Computed values

| compound | symmetry | functional | E_form [eV atom⁻¹] |
|---|---|---|---|
| Sr₃NiO₄ | Pmmn, #59 | r2SCAN+U | -2.6 |